DFT results

Formula; Case; Method; Remark; Result
MgZnO2 (Pmc2₁) containing 6.6×10²⁰ cm⁻³ Nb dopants on Zn sites (Nb occupancy of 3.12% of the Zn sites); ordered alloy phase, periodic dopants in the neutral charge state, undoped r2SCAN lattice vectors, spin-orbit effects omitted; TASK on r2SCAN geometries; not checked against measurements; "dopant-induced VB edge shift (host-core reference) -0.012 eV; unfolded spectral weight of the valence band maximum 92 %; Nb character of the VBM 0.0 %; spin splitting at the top of the valence band (E_minority − E_majority) 0.000 eV; ΔEC on doping (host-core aligned) -0.055 eV; fraction of spectral weight preserved at the conduction band edge 97 %"
CdS:I (wurtzite, P6₃mc) with I replacing 1.39% of the S atoms (2.8×10²⁰ cm⁻³); periodically arranged neutral impurities, cell dimensions from r2SCAN+rVV10 for the undoped crystal, no spin-orbit interaction; TASK on r2SCAN geometries; not checked against measurements; "dopant-induced VB edge shift (host-core reference) -0.010 eV; unfolded spectral weight of the valence band maximum 98 %; I character of the VBM 0.2 %; ΔEC on doping (host-core aligned) -0.034 eV; fraction of spectral weight preserved at the conduction band edge 99 %; atom-projected weight of I at the conduction band edge EC 0.4 %"
hexagonal MoS2 (2H, P63/mmc) with 6.25% Cl occupancy of the S site (2.3×10²¹ Cl atoms/cm³); bulk, neutral dopants in a periodic supercell, pristine r2SCAN+rVV10 lattice constants, 3m site symmetry, SOC neglected; TASK on r2SCAN+rVV10 geometries; "not checked against measurements; another form is close in energy, and other methods may prefer it; its carriers are neither clearly free nor bound"; "dopant-induced VB edge shift (host-core reference) -0.054 eV; unfolded spectral weight of the valence band maximum 97 %; Cl character of the VBM 0.5 %; spin splitting at the top of the valence band (E_minority − E_majority) 0.061 eV"
InAlP2, P-4m2 phase, with 3.12% of P replaced by S (6.8 × 10^20 cm^-3); ordered alloy phase, periodic dopants in the neutral charge state, undoped r2SCAN lattice vectors, spin-orbit effects omitted; HSE06 on r2SCAN geometries; not checked against measurements; "dopant-induced VB edge shift (host-core reference) -0.059 eV; unfolded spectral weight of the valence band maximum 98 %; S character of the VBM 1.1 %; ΔEC on doping (host-core aligned) -0.072 eV; fraction of spectral weight preserved at the conduction band edge 92 %; atom-projected weight of S at the conduction band edge EC 2.9 %"
anatase TiO2 (I41/amd) with Ce on 6.25% of the Ti sites (1.8×10²¹ cm⁻³); periodic array of neutral dopants, at the undoped r2SCAN lattice, no spin-orbit coupling; r2SCAN; not checked against measurements; "dopant-induced VB edge shift (host-core reference) -0.036 eV; unfolded spectral weight of the valence band maximum 92 %; Ce character of the VBM 3.0 %; ΔEC on doping (host-core aligned) 0.022 eV; fraction of spectral weight preserved at the conduction band edge 85 %; atom-projected weight of Ce at the conduction band edge EC 0.2 %"
2H-MoS2 (P63/mmc) with Sb on 6.25% of the S sites (2.3×10²¹ cm⁻³); bulk layered crystal, periodic array of neutral dopants, at the undoped r2SCAN+rVV10 lattice, no spin-orbit coupling; r2SCAN on r2SCAN+rVV10 geometries; "not checked against measurements; its carriers are neither clearly free nor bound"; "dopant-induced VB edge shift (host-core reference) 0.179 eV; unfolded spectral weight of the valence band maximum 92 %; Sb character of the VBM 4.8 %; spin splitting at the top of the valence band (E_minority − E_majority) 0.046 eV; ΔEC on doping (host-core aligned) 0.007 eV; fraction of spectral weight preserved at the conduction band edge 91 %"
AlP (F-43m) at a substitutional Zn doping level of 3.8×10²⁰ cm⁻³ (Al-site dopant fraction x = 1.56%); neutral dopants on a regular lattice, r2SCAN cell of the dopant-free crystal, SOC off; r2SCAN; not checked against measurements; "dopant-induced VB edge shift (host-core reference) 0.094 eV; unfolded spectral weight of the valence band maximum 82 %; Zn character of the VBM 3.9 %; ΔEC on doping (host-core aligned) 0.034 eV; fraction of spectral weight preserved at the conduction band edge 99 %; atom-projected weight of Zn at the conduction band edge EC 0.6 %"
cubic BN (F-43m) containing 5.3×10²¹ cm⁻³ substitutional Be on B sites (6.25% site fraction); neutral dopants on a regular lattice, r2SCAN cell of the dopant-free crystal, SOC off; r2SCAN; not checked against measurements; "dopant-induced VB edge shift (host-core reference) 0.198 eV; unfolded spectral weight of the valence band maximum 95 %; Be character of the VBM 2.5 %; ΔEC on doping (host-core aligned) 0.207 eV; fraction of spectral weight preserved at the conduction band edge 99 %; atom-projected weight of Be at the conduction band edge EC 3.1 %"
2H-WSe2:Te (P63/mmc, [Te] = 3.2×10²⁰ cm⁻³, 1% of Se sites); non-SOC calculation, bulk layered phase, ordered array of charge-neutral dopants, undoped lattice constants from r2SCAN+rVV10; LAK on r2SCAN+rVV10 geometries; not checked against measurements; "dopant-induced VB edge shift (host-core reference) 0.000 eV; unfolded spectral weight of the valence band maximum 100 %; Te character of the VBM 0.3 %; ΔEC on doping (host-core aligned) -0.007 eV; fraction of spectral weight preserved at the conduction band edge 99 %; atom-projected weight of Te at the conduction band edge EC 0.5 %"
crystalline ZnTe (F-43m) containing 6.25 P_Te impurities per hundred Te sites (1.1×10²¹ cm⁻³); periodically arranged neutral impurities, cell dimensions from r2SCAN+rVV10 for the undoped crystal, no spin-orbit interaction; TASK on r2SCAN geometries; not checked against measurements; "dopant-induced VB edge shift (host-core reference) 0.082 eV; unfolded spectral weight of the valence band maximum 97 %; P character of the VBM 5.3 %; ΔEC on doping (host-core aligned) 0.046 eV; fraction of spectral weight preserved at the conduction band edge 99 %; atom-projected weight of P at the conduction band edge EC 3.6 %"
AlAs (F-43m) at a substitutional Zn doping level of 3.4×10²⁰ cm⁻³ (Al-site dopant fraction x = 1.56%); neutral dopants on a regular lattice, r2SCAN cell of the dopant-free crystal, SOC off; TASK on r2SCAN geometries; not checked against measurements; "dopant-induced VB edge shift (host-core reference) 0.091 eV; unfolded spectral weight of the valence band maximum 86 %; Zn character of the VBM 3.3 %; ΔEC on doping (host-core aligned) 0.034 eV; fraction of spectral weight preserved at the conduction band edge 99 %; atom-projected weight of Zn at the conduction band edge EC 0.6 %"
magnesium-doped InAlP2 (P-4m2) containing 6.8×10²⁰ cm⁻³ of substitutional Mg_In (6.25% of that sublattice); ordered alloy phase, periodic dopants in the neutral charge state, undoped r2SCAN lattice vectors, spin-orbit effects omitted; LAK on r2SCAN geometries; not checked against measurements; "dopant-induced VB edge shift (host-core reference) 0.042 eV; unfolded spectral weight of the valence band maximum 98 %; Mg character of the VBM 0.4 %; ΔEC on doping (host-core aligned) 0.060 eV; fraction of spectral weight preserved at the conduction band edge 99 %; atom-projected weight of Mg at the conduction band edge EC 0.4 %"
CdTe (F-43m) at a substitutional In doping level of 9.0×10²⁰ cm⁻³ (Cd-site dopant fraction x = 6.25%); periodically arranged neutral impurities, cell dimensions from r2SCAN+rVV10 for the undoped crystal, no spin-orbit interaction; LAK on r2SCAN geometries; "not checked against measurements; its carriers are neither clearly free nor bound"; "dopant-induced VB edge shift (host-core reference) -0.025 eV; unfolded spectral weight of the valence band maximum 99 %; In character of the VBM 0.5 %; spin splitting at the top of the valence band (E_minority − E_majority) 0.020 eV"
Zn2SnO4 (P4122) doped to 3.1×10²¹ cm⁻³ with Ce on the Sn sublattice (25% of sites); neutral dopants on a regular lattice, r2SCAN cell of the dopant-free crystal, SOC off; HSE06 on r2SCAN geometries; not checked against measurements; "dopant-induced VB edge shift (host-core reference) 0.006 eV; unfolded spectral weight of the valence band maximum 93 %; Ce character of the VBM 0.8 %; ΔEC on doping (host-core aligned) 0.326 eV; fraction of spectral weight preserved at the conduction band edge 80 %; atom-projected weight of Ce at the conduction band edge EC 3.4 %"
GaSb (F-43m) at a substitutional Mg doping level of 5.5×10²⁰ cm⁻³ (Ga-site dopant fraction x = 3.12%); periodically arranged neutral impurities, cell dimensions from r2SCAN+rVV10 for the undoped crystal, no spin-orbit interaction; r2SCAN; not checked against measurements; "dopant-induced VB edge shift (host-core reference) 0.052 eV; unfolded spectral weight of the valence band maximum 98 %; Mg character of the VBM 0.3 %; ΔEC on doping (host-core aligned) 0.076 eV; fraction of spectral weight preserved at the conduction band edge 93 %; atom-projected weight of Mg at the conduction band edge EC 0.1 %"
anatase TiO2 (I41/amd) with Sn on 3.12% of the Ti sites (9.1×10²⁰ cm⁻³); periodic array of neutral dopants, at the undoped r2SCAN lattice, no spin-orbit coupling; r2SCAN; not checked against measurements; "dopant-induced VB edge shift (host-core reference) -0.010 eV; unfolded spectral weight of the valence band maximum 99 %; Sn character of the VBM 0.1 %; ΔEC on doping (host-core aligned) 0.042 eV; fraction of spectral weight preserved at the conduction band edge 92 %; atom-projected weight of Sn at the conduction band edge EC 0.1 %"
thallium-doped Si3Ge (P-4m2) containing 7.5×10²⁰ cm⁻³ of substitutional Tl_Si (2.08% of that sublattice); chemically ordered alloy, neutral supercell dopants, site coordinated by 2 Si + 2 Ge, host r2SCAN lattice constants, mm2 site symmetry, SOC neglected; TASK on r2SCAN geometries; "not checked against measurements; another form is close in energy, and other methods may prefer it"; "dopant-induced VB edge shift (host-core reference) 0.200 eV; unfolded spectral weight of the valence band maximum 86 %; Tl character of the VBM 6.1 %; ΔEC on doping (host-core aligned) 0.050 eV; fraction of spectral weight preserved at the conduction band edge 96 %; atom-projected weight of Tl at the conduction band edge EC 0.9 %"
GaSb (F-43m) at a substitutional Sn doping level of 5.5×10²⁰ cm⁻³ (Sb-site dopant fraction x = 3.12%); periodically arranged neutral impurities, cell dimensions from r2SCAN+rVV10 for the undoped crystal, no spin-orbit interaction; TASK on r2SCAN geometries; not checked against measurements; "dopant-induced VB edge shift (host-core reference) 0.105 eV; unfolded spectral weight of the valence band maximum 97 %; Sn character of the VBM 3.9 %; ΔEC on doping (host-core aligned) 0.079 eV; fraction of spectral weight preserved at the conduction band edge 99 %; atom-projected weight of Sn at the conduction band edge EC 0.6 %"
heavily beryllium-doped germanium (Fd-3m, 3.12% of sites substituted, 1.4×10²¹ cm⁻³); periodic neutral impurities, r2SCAN lattice of the undoped host, spin-orbit coupling neglected, conduction band minimum taken at the L point; LAK on r2SCAN geometries; not checked against measurements; "dopant-induced VB edge shift (host-core reference) 0.262 eV; unfolded spectral weight of the valence band maximum 96 %; Be character of the VBM 3.4 %; ΔEC on doping (host-core aligned) 0.188 eV; fraction of spectral weight preserved at the conduction band edge 95 %; atom-projected weight of Be at the conduction band edge EC 1.2 %"
InGaZnO4:V (R3m, 11.1% substitution on the Ga site, [V] = 1.4×10²¹ cm⁻³); Ga/Zn layer-ordered crystal, periodic neutral dopants on Cs sites, pristine r2SCAN cell, no SOC; LAK on r2SCAN geometries; "not checked against measurements; another form is close in energy, and other methods may prefer it"; "dopant-induced VB edge shift (host-core reference) 0.039 eV; unfolded spectral weight of the valence band maximum 96 %; V character of the VBM 0.8 %; spin splitting at the top of the valence band (E_minority − E_majority) 0.026 eV; ΔEC on doping (host-core aligned) 0.113 eV; fraction of spectral weight preserved at the conduction band edge 97 %"
hexagonal WSe2 (2H, P63/mmc) with 6.25% Br occupancy of the Se site (2.0×10²¹ Br atoms/cm³); non-SOC calculation, bulk layered phase, ordered array of charge-neutral dopants, undoped lattice constants from r2SCAN+rVV10; TASK on r2SCAN+rVV10 geometries; not checked against measurements; "dopant-induced VB edge shift (host-core reference) -0.070 eV; unfolded spectral weight of the valence band maximum 97 %; Br character of the VBM 0.4 %; ΔEC on doping (host-core aligned) -0.211 eV; fraction of spectral weight preserved at the conduction band edge 83 %; atom-projected weight of Br at the conduction band edge EC 3.3 %"
GaP (F-43m) with Zn on 3.12% of the Ga sites (7.7×10²⁰ cm⁻³); periodic array of neutral dopants, at the undoped r2SCAN lattice, no spin-orbit coupling; HSE06 on r2SCAN geometries; not checked against measurements; "dopant-induced VB edge shift (host-core reference) 0.112 eV; unfolded spectral weight of the valence band maximum 98 %; Zn character of the VBM 1.9 %; ΔEC on doping (host-core aligned) 0.063 eV; fraction of spectral weight preserved at the conduction band edge 99 %; atom-projected weight of Zn at the conduction band edge EC 0.8 %"
cubic BN (F-43m) containing 1.3×10²¹ cm⁻³ substitutional O on N sites (1.56% site fraction); neutral dopants on a regular lattice, r2SCAN cell of the dopant-free crystal, SOC off; TASK on r2SCAN geometries; not checked against measurements; "dopant-induced VB edge shift (host-core reference) -0.056 eV; unfolded spectral weight of the valence band maximum 98 %; O character of the VBM 0.6 %; ΔEC on doping (host-core aligned) -0.108 eV; fraction of spectral weight preserved at the conduction band edge 98 %; atom-projected weight of O at the conduction band edge EC 1.8 %"
I:CdS in the wurtzite (P6₃mc) phase at [I] = 1.2×10²¹ cm⁻³ (6.25% of the S sites); periodically arranged neutral impurities, cell dimensions from r2SCAN+rVV10 for the undoped crystal, no spin-orbit interaction; LAK on r2SCAN geometries; not checked against measurements; "dopant-induced VB edge shift (host-core reference) -0.033 eV; unfolded spectral weight of the valence band maximum 90 %; I character of the VBM 1.3 %; ΔEC on doping (host-core aligned) -0.043 eV; fraction of spectral weight preserved at the conduction band edge 96 %; atom-projected weight of I at the conduction band edge EC 1.4 %"